Pd3Ag in Cmmm was studied in DFT (PBEsol), where its intrinsic resistivity at 300 K equals 7.1 uOhm cm.